Sr2PtSbO6(2 0 -1) surface [C2/m] (terminated by a half-occupied layer of O over a half-occupied layer of Sb, a half-occupied layer of O and Sr) was studied in r²SCAN, where its surface energy equals 1.10 J/m².